Relaxed structures from a DFT study of C on Si's site near the interface of nitrided SiO2 on the polar faces of 4H-SiC

They can include metastable forms and reference structures, such as a clean host or a free molecule. Learned potentials proposed many of the starting structures, and made any amorphous part.

A periodic cell (C84H3N13O62Si121, charge -2), relaxed in r2SCAN:
283
Lattice="11.0972 0 0 -0.4268 11.089 0 -0.4669 -0.38 26.8402" pbc="T T T"
C 7.973 0.712 0.548
C 2.014 2.064 0.735
C 3.273 7.3 0.724
C 0.195 7.962 0.715
C 10.118 2.957 0.802
C 6.331 6.531 0.787
N 4.992 1.384 0.931
C 1.199 5.074 0.886
N 8.362 8.796 0.892
N 5.381 9.571 0.86
N 10.53 10.982 0.901
N 7.087 3.62 0.977
N 4.185 4.291 0.984
N 9.242 5.842 1.018
N 2.429 10.255 0.954
Si 9.72 1.149 1.327
Si 5.013 7.866 1.314
Si 10.03 9.303 1.331
Si 7.083 10.01 1.274
Si 1.554 0.321 1.4
Si 6.67 1.912 1.371
Si 3.749 2.593 1.389
Si 2.933 5.522 1.449
Si 8.048 7.097 1.445
Si 1.973 8.562 1.377
Si 4.12 10.761 1.385
Si 0.749 3.346 1.45
Si 8.768 4.153 1.455
Si 5.835 4.786 1.46
Si -0.174 6.271 1.511
C 9.672 1.161 3.2
C 4.979 7.783 3.217
C 10.094 9.269 3.22
C 7.1 10.037 3.168
C 1.552 0.37 3.285
C 6.7 1.865 3.252
C 3.701 2.592 3.275
C 0.734 3.346 3.307
C 8.824 4.107 3.311
C 5.855 4.84 3.318
C 2.878 5.567 3.304
C 7.989 7.083 3.317
C 1.965 8.51 3.266
C 4.122 10.738 3.261
C -0.135 6.316 3.353
Si 6.261 0.145 3.898
Si 3.26 0.862 3.912
Si 0.275 1.61 3.904
Si 8.4 2.366 3.911
Si 5.419 3.096 3.914
Si 2.442 3.833 3.929
Si 7.562 5.355 3.943
Si 4.577 6.072 3.921
Si 1.587 6.789 3.935
Si 6.692 8.32 3.88
Si 3.688 9.012 3.898
Si 8.791 10.528 3.895
Si 10.539 4.583 3.955
Si 9.699 7.611 3.989
Si 0.652 9.728 3.955
C 8.669 10.634 5.668
C 6.207 0.156 5.791
C 3.226 0.845 5.798
C 0.269 1.614 5.786
C 8.39 2.415 5.795
C 5.418 3.106 5.797
C 2.441 3.827 5.807
C 10.555 4.591 5.822
C 7.584 5.388 5.816
C 4.585 6.067 5.803
C 1.615 6.762 5.804
C 6.684 8.311 5.778
C 3.685 8.995 5.792
C 9.781 7.669 5.894
C 0.602 9.643 5.872
Si 1.496 0.318 6.403
Si 9.64 1.093 6.359
Si 6.698 1.866 6.406
Si 3.706 2.582 6.41
Si 0.719 3.334 6.408
Si 8.838 4.121 6.409
Si 5.869 4.846 6.42
Si 2.884 5.553 6.418
Si 8.028 7.137 6.423
Si 4.991 7.799 6.415
Si 7.137 10.046 6.368
Si 4.1 10.721 6.412
Si -0.1 6.368 6.453
Si 1.938 8.482 6.464
C -0.436 8.737 6.702
C 10.172 9.207 8.162
C 1.58 0.35 8.281
C 9.684 1.104 8.257
C 6.704 1.862 8.305
C 3.732 2.592 8.293
C 0.743 3.323 8.295
C 8.831 4.091 8.287
C 5.858 4.822 8.313
C 2.89 5.55 8.303
C -0.118 6.265 8.319
C 7.995 7.049 8.313
C 5.005 7.772 8.313
C 7.125 9.998 8.284
C 4.135 10.722 8.316
C 2.046 8.496 8.351
Si 7.992 0.622 8.908
Si 5 1.356 8.927
Si 2.029 2.06 8.876
Si 10.096 2.825 8.85
Si 7.139 3.588 8.924
Si 4.154 4.317 8.939
Si 1.174 5.076 8.894
Si 9.283 5.801 8.927
Si 6.29 6.552 8.931
Si 0.31 8.004 8.862
Si 8.455 8.789 8.858
Si 5.431 9.493 8.927
Si 2.433 10.218 8.948
Si -0.56 10.938 8.852
Si 3.307 7.271 8.958
C 2.051 2.054 10.747
C 10.096 2.825 10.712
C -0.107 -0.125 10.799
C 7.994 0.628 10.82
C 5 1.356 10.834
C 7.147 3.589 10.829
C 1.182 5.09 10.762
C 9.282 5.792 10.837
C 6.289 6.539 10.838
C 0.299 7.999 10.849
C 8.443 8.777 10.793
C 5.425 9.476 10.842
C 4.16 4.315 10.859
C 3.297 7.255 10.874
C 2.432 10.216 10.87
Si 0.741 3.321 11.147
Si 9.72 1.124 11.405
Si 6.709 1.863 11.428
Si 8.877 4.056 11.425
Si 8.009 7.049 11.412
Si 10.141 9.258 11.444
Si 7.14 9.989 11.424
Si 1.59 0.375 11.473
Si 3.712 2.587 11.453
Si 5.878 4.816 11.467
Si 2.858 5.528 11.487
Si -0.105 6.274 11.471
Si 5 7.745 11.484
Si 1.988 8.478 11.476
Si 4.149 10.714 11.452
C 0.745 3.316 12.877
C 9.738 1.158 13.322
C 6.695 1.874 13.307
C 8.012 7.055 13.292
C 7.125 10 13.329
C 3.699 2.6 13.374
C 8.912 4.042 13.356
C 5.916 4.825 13.394
C 2.838 5.492 13.439
C -0.117 6.241 13.449
C 4.982 7.716 13.419
C 1.98 8.475 13.38
C 10.125 9.302 13.378
C 4.147 10.702 13.354
C 1.598 0.406 13.49
Si 6.267 0.148 13.932
Si 0.366 1.825 13.893
Si 8.42 2.348 13.911
Si 2.222 3.724 13.891
Si -0.364 4.373 13.895
Si 7.675 5.326 13.912
Si 9.691 7.576 13.945
Si 3.696 8.973 13.928
Si 8.819 10.542 13.928
Si 3.341 0.876 14
Si 5.434 3.119 13.98
Si 6.714 8.258 13.961
Si 4.565 5.958 14.05
Si 1.576 6.722 14.08
Si 0.727 9.736 14.059
C 0.74 3.288 15.198
H 6.733 8.255 15.444
O 7.959 5.453 15.538
O 3.647 0.959 15.635
O 8.403 2.182 15.559
O 3.503 8.934 15.561
O 8.567 10.728 15.576
N 6.312 0.399 15.689
O 4.57 5.681 15.703
N 9.52 7.772 15.669
N 5.388 3.096 15.753
N 0.745 9.429 15.824
N 1.638 6.791 15.875
Si 7.936 0.745 16.178
Si 5.068 1.455 16.285
H 0.723 3.263 16.288
Si 2.141 8.436 16.287
Si 8.993 6.322 16.425
Si 5.024 4.489 16.724
O 10.358 5.444 16.728
Si -0.613 8.775 16.694
Si 0.614 6.261 17.186
O 6.13 5.162 17.723
O 0.032 7.689 17.737
O 7.932 0.865 17.764
O 3.925 3.93 17.831
O 8.225 6.776 17.75
O 2.592 8.429 17.824
O 9.764 9.688 17.831
O 4.914 1.512 17.91
Si 6.878 6.35 18.517
O 1.159 5.664 18.623
Si 4 2.585 18.744
O 5.954 7.676 18.687
O 0.277 0.656 18.824
O 2.513 1.99 18.953
Si 10.008 10.472 19.215
Si 7.623 0.388 19.263
O 6.028 10.344 19.313
Si 2.466 8.86 19.356
O 2.074 10.428 19.379
Si 1.718 0.746 19.565
Si 5.536 8.841 19.734
O 9 -0.242 19.79
O 7.433 5.826 19.937
Si 0.678 6.387 20.035
O 3.947 8.783 19.992
O 7.407 1.738 20.124
O 10.135 6.227 20.127
O 1.431 7.847 20.1
O 4.609 2.801 20.22
O -0.38 9.819 20.562
Si 8.797 5.527 20.757
O 8.917 3.896 20.854
O 6.227 8.456 21.136
O 1.408 0.879 21.165
Si 7.906 2.713 21.332
O 1.181 5.671 21.405
Si 5.114 2.621 21.743
Si 0.201 10.689 21.831
O 6.535 3.395 21.886
O 5.438 1.081 22.15
O 8.559 6.129 22.227
O 7.593 10.428 22.155
O 8.633 1.841 22.488
Si 6.599 9.211 22.502
O 10.512 0.063 22.766
O 3.978 3.126 22.759
O 1.254 9.925 22.795
Si 8.955 0.337 23.009
Si 1.282 5.796 23.015
O 5.301 9.818 23.24
O 7.327 8.161 23.442
Si 5.277 0.248 23.535
O 1.833 4.385 23.546
Si 7.723 6.608 23.507
O 2.329 6.941 23.456
O 6.393 5.703 23.684
O -0.111 6.134 23.745
O 3.712 0.243 23.849
Si 3.178 3.667 24.053
Si 2.03 10.377 24.16
O 8.603 0.013 24.567
O 4.58 7.322 24.669
O 6.138 0.878 24.768
O 4.197 4.685 24.785
O 8.634 6.554 24.814
Si 2.986 7.538 24.805
Si 5.291 5.872 24.851
O 2.581 9.08 24.917
O 1.497 0.149 25.116
O 2.635 2.538 25.071
Si 10.12 6.062 25.123
O -0.06 2.172 25.214
O 8.27 2.366 25.337
O 9.965 4.475 25.45
Si 7.593 0.871 25.535
Si 1.411 1.661 25.709
Si 9.725 2.92 25.839
O 2.527 6.727 26.132
O -0.292 7.155 26.133
O 6.118 5.896 26.224
H 0.769 4.708 26.636

A periodic cell (C84H3N13O62Si121, charge -2), relaxed in r2SCAN:
283
Lattice="11.0972 0 0 -0.4268 11.089 0 -0.4669 -0.38 26.8402" pbc="T T T"
C 8.004 0.701 0.568
C 2.046 2.073 0.72
C 3.307 7.295 0.698
C 0.227 7.955 0.707
C 10.144 2.938 0.822
C 6.36 6.525 0.779
N 5.024 1.384 0.934
C 1.224 5.071 0.888
N 8.395 8.788 0.905
N 5.429 9.57 0.886
N 2.47 10.258 0.942
N 10.562 10.976 0.903
N 7.113 3.612 0.983
N 4.212 4.295 0.978
N 9.268 5.829 1.024
Si 9.749 1.126 1.35
Si 5.044 7.858 1.309
Si 2.016 8.555 1.349
Si 10.067 9.295 1.333
Si 7.128 10.004 1.302
Si 1.596 0.334 1.383
Si 6.697 1.906 1.38
Si 3.779 2.597 1.385
Si 2.96 5.524 1.446
Si 8.072 7.085 1.447
Si 4.157 10.762 1.391
Si 0.779 3.342 1.452
Si 8.793 4.141 1.464
Si 5.861 4.783 1.459
Si -0.148 6.268 1.512
C 1.598 0.402 3.242
C 9.7 1.118 3.249
C 5.009 7.774 3.206
C 2.018 8.492 3.217
C 10.169 9.252 3.22
C 7.163 10.027 3.222
C 6.729 1.855 3.26
C 3.734 2.6 3.27
C 0.758 3.346 3.309
C 8.847 4.088 3.321
C 5.878 4.836 3.316
C 2.898 5.569 3.305
C 8.013 7.069 3.314
C 4.162 10.736 3.266
C -0.116 6.312 3.357
Si 6.301 0.133 3.913
Si 3.302 0.874 3.915
Si 0.32 1.605 3.905
Si 8.43 2.343 3.913
Si 5.448 3.095 3.917
Si 2.47 3.836 3.928
Si 10.56 4.581 3.946
Si 4.599 6.068 3.921
Si 1.607 6.804 3.927
Si 6.711 8.294 3.888
Si 3.721 9.007 3.887
Si 0.774 9.756 3.929
Si 8.894 10.446 3.927
Si 7.58 5.34 3.956
Si 9.718 7.605 3.987
C 0.929 9.798 5.698
C 6.305 0.121 5.802
C 3.333 0.912 5.799
C 0.322 1.617 5.787
C 8.446 2.311 5.797
C 5.462 3.101 5.801
C 2.461 3.844 5.806
C 10.552 4.617 5.817
C 7.578 5.332 5.825
C 4.592 6.057 5.804
C 1.609 6.807 5.808
C 6.684 8.26 5.771
C 3.76 8.99 5.785
C 9.683 7.691 5.888
C 8.906 10.34 5.855
Si 1.609 0.338 6.365
Si 9.734 1.031 6.399
Si 6.728 1.839 6.417
Si 3.753 2.612 6.412
Si 0.739 3.35 6.407
Si 8.845 4.08 6.409
Si 5.877 4.831 6.424
Si 2.88 5.575 6.415
Si -0.13 6.394 6.416
Si 5.011 7.779 6.419
Si 2.009 8.564 6.387
Si 7.183 9.934 6.449
Si 4.161 10.728 6.403
Si 8.004 7.118 6.461
C 9.394 9.048 6.696
C 10.051 9.238 8.162
C 1.584 0.367 8.263
C 9.688 1.094 8.276
C 6.707 1.862 8.312
C 3.733 2.606 8.296
C 0.735 3.341 8.292
C 8.83 4.078 8.286
C 5.843 4.816 8.319
C 2.876 5.562 8.299
C -0.137 6.313 8.29
C 7.96 7.011 8.343
C 4.989 7.771 8.321
C 2.007 8.514 8.307
C 7.089 10.001 8.333
C 4.132 10.727 8.312
Si 7.978 0.618 8.929
Si 4.995 1.362 8.929
Si 2.028 2.071 8.869
Si 10.094 2.825 8.855
Si 7.13 3.59 8.929
Si 4.14 4.326 8.942
Si 1.158 5.103 8.879
Si 9.26 5.802 8.925
Si 6.264 6.538 8.949
Si 3.276 7.287 8.941
Si 0.263 8.055 8.869
Si 8.392 8.763 8.852
Si 5.404 9.495 8.947
Si 2.417 10.235 8.927
Si -0.553 10.937 8.85
C 2.035 2.065 10.742
C 10.081 2.829 10.714
C 1.157 5.106 10.749
C -0.124 -0.12 10.798
C 7.979 0.629 10.835
C 4.985 1.363 10.836
C 7.131 3.594 10.835
C 9.263 5.796 10.836
C 0.257 8.029 10.821
C 8.393 8.771 10.818
C 4.138 4.325 10.861
C 6.259 6.539 10.852
C 3.265 7.269 10.862
C 5.396 9.479 10.856
C 2.415 10.228 10.857
Si 0.725 3.332 11.14
Si 9.705 1.129 11.409
Si 6.694 1.867 11.434
Si 8.86 4.06 11.428
Si 7.98 7.052 11.423
Si 10.091 9.272 11.443
Si 7.113 9.986 11.439
Si 1.572 0.383 11.466
Si 3.694 2.595 11.452
Si 5.856 4.819 11.476
Si 2.835 5.541 11.48
Si -0.131 6.286 11.459
Si 4.971 7.748 11.488
Si 1.963 8.497 11.46
Si 4.127 10.722 11.453
C 0.728 3.327 12.87
C 9.72 1.163 13.326
C 6.675 1.879 13.313
C 7.988 7.052 13.304
C 7.099 10.005 13.342
C 3.679 2.607 13.374
C 8.894 4.046 13.358
C 5.895 4.827 13.402
C 2.816 5.501 13.433
C -0.137 6.255 13.437
C 4.956 7.719 13.422
C 1.953 8.484 13.365
C 10.101 9.308 13.377
C 4.124 10.71 13.355
C 1.579 0.413 13.486
Si 6.245 0.153 13.939
Si 0.348 1.835 13.888
Si 8.402 2.352 13.915
Si 2.204 3.734 13.887
Si -0.382 4.383 13.888
Si 7.655 5.327 13.921
Si 9.667 7.582 13.945
Si 3.671 8.981 13.92
Si 8.796 10.548 13.933
Si 3.32 0.884 14.001
Si 5.414 3.122 13.984
Si 6.689 8.26 13.967
Si 4.543 5.962 14.054
Si 1.556 6.733 14.071
Si 0.702 9.744 14.054
C 0.724 3.299 15.192
O 7.946 5.447 15.547
H 6.704 8.252 15.451
O 3.626 0.966 15.636
O 8.384 2.185 15.563
O 3.476 8.945 15.552
O 8.55 10.731 15.581
N 6.292 0.402 15.695
O 4.545 5.68 15.707
N 9.503 7.773 15.67
N 5.368 3.099 15.758
N 0.724 9.435 15.819
N 1.622 6.801 15.866
Si 7.917 0.747 16.183
Si 5.048 1.458 16.288
H 0.706 3.275 16.282
Si 2.12 8.445 16.284
Si 8.982 6.321 16.427
Si 5.009 4.492 16.729
O 10.35 5.446 16.723
Si -0.629 8.777 16.693
Si 0.605 6.265 17.178
O 6.12 5.167 17.722
O 0.023 7.692 17.732
O 7.919 0.862 17.768
O 3.92 3.931 17.845
O 8.222 6.773 17.756
O 2.58 8.441 17.818
O 9.755 9.689 17.834
O 4.899 1.507 17.912
Si 6.875 6.345 18.523
O 1.159 5.666 18.611
O 5.956 7.672 18.698
O 0.28 0.652 18.826
Si 3.999 2.584 18.753
O 2.51 1.996 18.971
Si 10.009 10.47 19.219
Si 7.623 0.385 19.27
O 6.029 10.339 19.327
Si 2.464 8.861 19.355
O 2.078 10.431 19.389
Si 1.718 0.747 19.573
Si 5.535 8.836 19.745
O 9.003 -0.24 19.794
O 7.434 5.809 19.938
Si 0.679 6.384 20.026
O 3.944 8.776 19.99
O 7.412 1.735 20.131
O 10.136 6.221 20.115
O 1.429 7.845 20.095
O 4.628 2.786 20.222
O -0.377 9.817 20.564
Si 8.804 5.519 20.753
O 8.93 3.888 20.856
O 6.221 8.45 21.149
O 1.405 0.879 21.172
Si 7.92 2.706 21.338
O 1.181 5.664 21.394
Si 5.133 2.611 21.745
Si 0.207 10.682 21.835
O 6.55 3.39 21.892
O 5.463 1.075 22.166
O 8.576 6.126 22.221
O 7.603 10.418 22.159
O 8.647 1.831 22.493
Si 6.61 9.202 22.511
O 3.991 3.118 22.749
O 10.521 0.048 22.777
O 1.27 9.92 22.793
Si 8.964 0.326 23.015
Si 1.292 5.788 23.003
O 5.321 9.812 23.26
O 2.34 6.935 23.437
O 7.347 8.152 23.445
O 1.85 4.378 23.531
Si 7.742 6.599 23.505
Si 5.296 0.242 23.551
O 6.414 5.692 23.677
O -0.097 6.114 23.746
O 3.729 0.234 23.855
Si 3.195 3.664 24.041
Si 2.046 10.369 24.159
O 8.613 -0.001 24.572
O 4.6 7.315 24.643
O 6.153 0.868 24.79
O 4.217 4.678 24.773
Si 5.309 5.866 24.841
O 8.652 6.536 24.813
Si 3.005 7.526 24.784
O 2.593 9.065 24.911
O 1.515 0.144 25.116
O 2.654 2.533 25.055
Si 10.137 6.044 25.125
O -0.043 2.161 25.216
O 8.29 2.35 25.354
Si 7.613 0.855 25.55
O 9.981 4.46 25.465
Si 1.434 1.66 25.701
Si 9.746 2.903 25.853
O 2.563 6.701 26.109
O -0.275 7.144 26.128
O 6.134 5.892 26.215
H 0.792 4.707 26.639

A periodic cell (C84H3N13O62Si121, charge -1, net moment 1 μB), relaxed in r2SCAN:
283
Lattice="11.0972 0 0 -0.4268 11.089 0 -0.4669 -0.38 26.8402" pbc="T T T"
C 7.973 0.712 0.546
C 2.013 2.062 0.736
C 3.272 7.299 0.721
C 0.194 7.961 0.712
C 10.117 2.956 0.801
C 6.332 6.529 0.785
N 4.991 1.384 0.931
C 1.199 5.072 0.889
N 8.362 8.796 0.894
N 5.382 9.572 0.862
N 10.529 10.981 0.903
N 7.085 3.62 0.978
N 4.183 4.292 0.989
N 9.241 5.841 1.022
N 2.429 10.254 0.957
Si 9.718 1.15 1.32
Si 5.014 7.866 1.304
Si 10.029 9.303 1.321
Si 7.084 10.013 1.266
Si 1.554 0.321 1.394
Si 6.669 1.911 1.363
Si 3.747 2.593 1.384
Si 0.748 3.343 1.444
Si 8.767 4.151 1.447
Si 2.932 5.522 1.447
Si 8.048 7.096 1.44
Si 1.973 8.561 1.369
Si 4.121 10.763 1.377
Si 5.834 4.786 1.456
Si -0.174 6.269 1.504
C 9.671 1.158 3.201
C 6.698 1.866 3.248
C 4.981 7.783 3.213
C 10.094 9.268 3.218
C 7.102 10.037 3.17
C 1.552 0.366 3.289
C 3.699 2.591 3.275
C 0.733 3.343 3.306
C 8.822 4.105 3.308
C 5.854 4.839 3.318
C 2.876 5.568 3.309
C 7.99 7.082 3.319
C 1.966 8.509 3.267
C 4.123 10.739 3.257
C -0.135 6.313 3.355
Si 6.262 0.147 3.891
Si 3.262 0.863 3.908
Si 0.275 1.608 3.899
Si 8.398 2.364 3.904
Si 5.418 3.096 3.91
Si 2.442 3.831 3.925
Si 10.536 4.577 3.939
Si 7.561 5.352 3.938
Si 4.578 6.072 3.917
Si 1.586 6.789 3.932
Si 6.692 8.32 3.874
Si 3.692 9.014 3.881
Si 0.654 9.724 3.941
Si 8.794 10.525 3.887
Si 9.701 7.607 3.974
C 8.697 10.607 5.68
C 6.219 0.155 5.787
C 3.231 0.844 5.797
C 0.27 1.609 5.784
C 8.391 2.404 5.791
C 5.418 3.105 5.796
C 2.44 3.829 5.806
C 10.546 4.582 5.814
C 7.583 5.383 5.814
C 4.583 6.069 5.802
C 1.604 6.773 5.816
C 6.688 8.309 5.775
C 3.694 9.004 5.784
C 9.792 7.689 5.902
C 0.581 9.626 5.887
Si 1.505 0.326 6.408
Si 9.644 1.092 6.361
Si 6.697 1.866 6.407
Si 3.708 2.585 6.41
Si 0.724 3.328 6.409
Si 8.828 4.11 6.409
Si 5.865 4.843 6.42
Si 2.885 5.552 6.421
Si -0.109 6.315 6.432
Si 8.018 7.127 6.427
Si 4.997 7.794 6.416
Si 1.996 8.492 6.444
Si 7.138 10.043 6.37
Si 4.112 10.731 6.413
C 10.432 8.954 6.587
C 10.182 9.197 8.131
C 1.585 0.353 8.281
C 9.687 1.097 8.256
C 6.706 1.861 8.304
C 3.733 2.592 8.292
C 0.741 3.325 8.292
C 8.834 4.088 8.284
C 5.858 4.82 8.312
C 2.89 5.55 8.302
C -0.114 6.284 8.304
C 7.992 7.044 8.312
C 5.003 7.772 8.311
C 2.029 8.492 8.337
C 7.132 9.996 8.283
C 4.139 10.72 8.314
Si 7.992 0.622 8.913
Si 5.002 1.358 8.932
Si 2.034 2.065 8.881
Si 10.097 2.822 8.854
Si 7.139 3.587 8.928
Si 4.155 4.316 8.943
Si 1.176 5.077 8.894
Si 9.281 5.799 8.928
Si 6.286 6.547 8.936
Si 0.314 7.999 8.935
Si 8.449 8.779 8.863
Si 5.435 9.492 8.931
Si 2.435 10.221 8.949
Si -0.55 10.945 8.858
Si 3.306 7.267 8.959
C 2.051 2.056 10.747
C 10.096 2.824 10.711
C -0.107 -0.126 10.796
C 7.994 0.628 10.819
C 5 1.357 10.833
C 7.147 3.59 10.829
C 1.179 5.093 10.758
C 9.284 5.792 10.833
C 6.288 6.539 10.837
C 8.445 8.777 10.79
C 5.427 9.476 10.841
C 4.158 4.317 10.858
C 3.294 7.258 10.87
C 0.294 8.004 10.857
C 2.434 10.216 10.866
Si 0.74 3.321 11.149
Si 9.719 1.125 11.409
Si 6.709 1.864 11.432
Si 8.876 4.054 11.429
Si 8.008 7.048 11.415
Si 7.139 9.991 11.428
Si 1.592 0.377 11.478
Si 3.712 2.588 11.458
Si 5.877 4.816 11.472
Si 2.857 5.529 11.49
Si -0.108 6.266 11.483
Si 5 7.745 11.488
Si 1.996 8.483 11.484
Si 10.133 9.267 11.457
Si 4.151 10.716 11.455
C 0.745 3.318 12.877
C 9.738 1.158 13.32
C 6.695 1.875 13.307
C 8.012 7.056 13.29
C 7.125 9.999 13.328
C 3.699 2.601 13.373
C 8.912 4.042 13.355
C 5.915 4.825 13.393
C 2.837 5.493 13.436
C -0.117 6.243 13.447
C 4.981 7.716 13.417
C 1.979 8.475 13.377
C 10.125 9.303 13.378
C 4.147 10.702 13.352
C 1.599 0.406 13.486
Si 6.268 0.15 13.937
Si 0.367 1.827 13.894
Si 8.42 2.348 13.914
Si 2.223 3.725 13.893
Si -0.365 4.373 13.9
Si 7.675 5.327 13.915
Si 3.696 8.975 13.93
Si 8.817 10.544 13.933
Si 3.343 0.877 14.002
Si 5.434 3.12 13.985
Si 9.689 7.577 13.95
Si 6.713 8.258 13.963
Si 4.565 5.957 14.054
Si 1.577 6.723 14.085
Si 0.727 9.737 14.064
C 0.742 3.288 15.198
H 6.732 8.255 15.445
O 7.961 5.455 15.536
O 3.648 0.959 15.633
O 8.405 2.182 15.558
O 3.499 8.935 15.559
O 8.566 10.729 15.575
N 6.312 0.4 15.689
O 4.567 5.678 15.701
N 9.517 7.775 15.668
N 5.388 3.097 15.753
N 0.745 9.428 15.821
N 1.639 6.791 15.872
Si 7.936 0.746 16.184
Si 5.068 1.456 16.291
H 0.725 3.262 16.288
Si 2.141 8.435 16.292
Si 8.994 6.323 16.429
Si 5.024 4.49 16.73
O 10.361 5.445 16.717
Si -0.614 8.777 16.698
Si 0.616 6.259 17.187
O 6.133 5.166 17.72
O 0.033 7.689 17.732
O 7.93 0.865 17.767
O 3.926 3.929 17.832
O 8.227 6.776 17.752
O 2.595 8.425 17.825
O 9.767 9.692 17.829
O 4.914 1.513 17.912
Si 6.88 6.352 18.521
O 1.159 5.661 18.621
O 5.956 7.677 18.687
O 0.276 0.658 18.83
Si 4 2.586 18.75
O 2.514 1.989 18.956
Si 10.009 10.472 19.219
Si 7.623 0.387 19.269
O 6.026 10.344 19.316
Si 2.468 8.858 19.359
O 2.072 10.426 19.373
Si 1.72 0.745 19.568
Si 5.536 8.841 19.737
O 8.999 -0.247 19.791
O 7.436 5.824 19.938
Si 0.681 6.383 20.037
O 3.947 8.781 19.995
O 7.41 1.737 20.129
O 10.139 6.224 20.128
O 1.432 7.844 20.099
O 4.612 2.803 20.223
O -0.378 9.816 20.562
Si 8.8 5.526 20.759
O 8.92 3.896 20.858
O 6.229 8.454 21.138
O 1.416 0.872 21.169
Si 7.91 2.713 21.335
O 1.187 5.667 21.405
Si 5.118 2.621 21.746
Si 0.204 10.683 21.832
O 6.539 3.392 21.892
O 5.435 1.079 22.151
O 8.562 6.131 22.228
O 7.59 10.429 22.159
O 8.639 1.841 22.492
Si 6.599 9.21 22.502
O 10.515 0.058 22.768
O 3.983 3.126 22.765
O 1.254 9.917 22.8
Si 8.959 0.335 23.006
Si 1.289 5.793 23.013
O 5.3 9.814 23.242
O 7.327 8.163 23.447
Si 5.275 0.244 23.533
Si 7.724 6.611 23.505
O 2.34 6.934 23.458
O 1.835 4.382 23.553
O 6.394 5.705 23.687
O -0.103 6.136 23.747
O 3.711 0.238 23.857
Si 3.182 3.667 24.056
Si 2.03 10.371 24.162
O 8.61 0.015 24.569
O 4.583 7.322 24.697
O 6.136 0.874 24.77
O 4.199 4.684 24.796
O 8.636 6.555 24.814
Si 2.987 7.535 24.807
Si 5.295 5.87 24.854
O 2.577 9.075 24.928
O 1.499 0.144 25.124
O 2.64 2.539 25.079
Si 10.122 6.063 25.115
O -0.058 2.172 25.216
O 8.267 2.37 25.342
Si 7.593 0.871 25.524
O 9.966 4.478 25.457
Si 1.413 1.659 25.703
Si 9.725 2.921 25.832
O 2.518 6.722 26.136
O -0.293 7.154 26.136
O 6.128 5.887 26.229
H 0.77 4.708 26.639
